Calculated properties

| formula | space group | method | mean atomic volume [Å3/atom] |
|---|---|---|---|
| ordered In<sub>0.9375</sub>Ga<sub>0.0625</sub>S | #6 | r²SCAN+rVV10 | 24 |